Simulation summary

When the bond-breaking step that turns adsorbed CHC(C)N into adsorbed CHCC plus nitrogen adatom on Co/Si-terminated CoSi2(110) is calculated with r2SCAN+rVV10//rev-vdW-DF2 (remark: not checked against measurements), the reaction energy at infinite separation of the adsorbed species is 0.73 eV.

We ran DFT-PBEsol on the band of the skeletal bend at C bonded to Mo and O (mixed with the skeletal bend at Mo bonded to five C and O; skeletal bend at O bonded to C and Hf; the highest in wavenumber of 4 such; 2 modes per cell) at the reacting site after the step Mo(CO)6 → Mo(CO)5* + CO on (-111) facet of monoclinic HfO2 hydroxylated to 2.3 terminal and 2.3 bridging OH sites per nm² (supercell cross-section 1.3 nm²) (remark: not checked against measurements; the product may have lower forms) and found that its integrated IR absorption intensity per cell, polarised along the surface normal is 1.3 km/mol.

When an unsupported (001) nanosheet comprising 6 cationic layers of m-ZrO2 (P21/c) (2×1 lateral cell (54 Å²), no adsorbates, 2 substitutional Nd at Zr sites and 1 V_O, dopants in the subsurface cation layer) is calculated with r2SCAN on r2SCAN+rVV10 geometries (remark: the same calculation in r2SCAN+rVV10 missed its lab check; includes a lasting rearrangement of the host; the doped film is only metastable with the dopants in the middle; includes a rearrangement of a face with the dopants in the middle), the segregation energy relative to the film centre, negative if favourable is -0.557 eV per Nd.

When P on Ti's site in amorphous Ti35Al15N50 (mean over sites) is calculated with RPBE on r2SCAN geometries (remark: not checked against measurements; a learned potential made the glass), the E_sub with μ_P and μ_Ti set to the bulk elements is 3.56 eV.

When Mo dissolved interstitially in a-SiCN:H with 21% H (charge state q = +4, electron chemical potential at midgap, average over the cells' most stable sites) is calculated with r2SCAN+rVV10 on r2SCAN geometries (remark: not checked against measurements; the glass is a bond-switching model; the guest binds to a flaw of the glass in some cells; the glass settled further in some cells), the heat of solution relative to bulk Mo is 6.99 eV and the formation energy with μ_Mo set to the energy of an isolated Mo atom is 1.00 eV.

When polar orthorhombic (Pca21) HfO2 with N on 3.12% of the anion sites and compensating vacancies on 1.56% of the O sites (clamped to the polar phase's (111) plane at +2% biaxial strain, in its own lowest orientation, Hf32O61N2 cell) is calculated with r2SCAN+rVV10, the mean Hf charge state from Bader partitioning, positive for electron loss is 2.72 e, the mean O charge state from Bader partitioning, positive for electron loss is -1.37 e and the mean N charge state from Bader partitioning, positive for electron loss is -1.74 e.

We ran r2SCAN+rVV10 on vacancy-compensated Ho-doped ZrO2 (monoclinic, P21/c) with 6.25% Ho on cation sites and 1.56% vacancies on O sites (fully relaxed, single Zr30Ho2O63 SQS) and found that its average effective coordination number of Ho is 6.8, its mean bond length around Ho is 2.271 Å, its average effective coordination number of Zr is 6.6, its mean bond length around Zr is 2.138 Å, its average effective coordination number of O is 3.4 and its mean bond length around O is 2.145 Å.

We ran RPBE on interstitial B at the metastable form of the coincidence interface of Si-terminated NiSi2(111) with N-terminated TiN(111) (Γ = 1/0.88 atoms/nm², 7:12 interface supercell, twisted by 10.9°, TiN lattice strained -2.8% and -2.8%) (remark: the same calculation in r2SCAN missed its lab check; an idealized interface, with no sites tried inside the TiN; the clean interface may be only metastable; the conductor would break within itself first; the fracture surfaces are metastable) and found that its ΔW_sep per solute atom (Rice-Wang), solute on the TiN fracture surface, negative for embrittlement is -2.28 eV.

We ran DD-r2SCAN on a Sn-for-Hf substitution (Sn_Hf) in zircon-type HfSiO4 (total magnetic moment 1 μB for q = -1 and 0 μB for q = -2) (remark: one charge is never the lowest (negative U); such barriers missed their lab check, and real ones can be far lower) and found that its classical activation energy for electron capture at charge -1, from the CC diagram is 0.31 eV and its E_b (Marcus), electron capture, q = -1 is 0.30 eV.

When an In atom (bonded to 5 O; 3.64 Å from the defect) at interstitial H (charge -1; as a hydroxyl; nearest metals In at 2.5 Å, In at 2.6 Å, In at 2.7 Å, In at 2.8 Å and In at 2.9 Å) in amorphous In2O3 is calculated with DFT (r2SCAN) (remark: such values missed their lab check, which had only other elements; a learned potential made the glass; it may ionize in a larger cell; metals trap two of the electrons, and in HSE06 such forms are almost never as stable as charge +1; includes a lasting rearrangement of the glass; the sign means little, as η is near 1), the ¹¹⁵In C_Q is -190 MHz and the quadrupolar asymmetry parameter η_Q is 0.92.

When an O atom (bonded to 4 In; to 3 In and 1 Ga without the defect; 2.52 Å from the defect) at interstitial H (charge -1; as H on metal; nearest metals Ga at 1.6 Å, In at 2.0 Å, In at 3.1 Å, In at 3.3 Å and In at 3.4 Å) in amorphous oxide with a metal composition of In:Ga:Zn = 4:1:1 is calculated with HSE06 on r2SCAN geometries (remark: such values missed their lab check; a learned potential made the glass; usually not the lowest form at this charge; includes a lasting rearrangement of the glass), the ¹⁷O quadrupolar coupling constant C_Q is -1.60 MHz.

When a 3-atom Nb cluster on β-Si3N4(10-10) with 4.5 NH2 and 4.5 NH per nm² (lowest heaped or upright form) is calculated with r2SCAN+rVV10 (remark: may include a change of the surface itself), the shortest Nb-Nb internuclear distance in the cluster is 2.17 Å, the shortest interatomic distance to H in the surface is 2.17 Å, the Bader net charge on the supported cluster (positive = electron-deficient) is 0.32 e, the Hirshfeld net spin population N↑ − N↓ of the cluster is 0.9 μ_B and the cluster/support interaction energy with the isolated cluster kept at its adsorbed geometry (positive for attraction) is 3.17 eV.